formula & symmetry & system & method & remark & result \\
\hline
IrMnCaP$_2$ & I$\bar{4}$m2, No. 119 & on the lattice of CaMnCoP2 & AM05 & - & calculated E$_g$ 0.00 eV \\
cubic PbZrO3 & Pm-3m & started as Pm-3m & LDA & doubtful: it includes the strain energy of another functional's geometry & energy relative to the P4mm phase 42.39 meV per atom \\
AlGaAs$_2$ & Cm, No. 8 & - & TPSS & - & calculated E$_g$ 1.34 eV \\
Cs2ClBr & P4/mmm & - & HSE06+D3(BJ) & - & calculated E$_g$ 5.62 eV \\
GaAlN2 & Pmn21 & - & GW (G0W0 from PBE) & - & calculated E$_g$ 4.10 eV \\
GeSi$_2$ & P3m1, No. 156 & - & GFN1-xTB (tight binding) & - & modulus of rigidity (Hill average) 42.07 GPa; E$_{Hill}$ 107.4 GPa; elastic stiffness coefficient c$_{11}$ 142.6 GPa; elastic stiffness coefficient c$_{12}$ 52.53 GPa; elastic stiffness coefficient c$_{13}$ 45.31 GPa; elastic stiffness coefficient c$_{33}$ 149.6 GPa \\
Fe$_2$BiScO$_6$ & R3, No. 146 & spins ferromagnetic & LDA & - & magnetic moment 0.59 Bohr magnetons per atom \\
RbCs$_2$I$_3$ & I4/mmm, No. 139 & - & PBE & - & elastic stiffness coefficient c$_{13}$ 2.56 GPa; elastic stiffness coefficient c$_{33}$ 20.01 GPa; elastic stiffness coefficient c$_{44}$ 2.69 GPa \\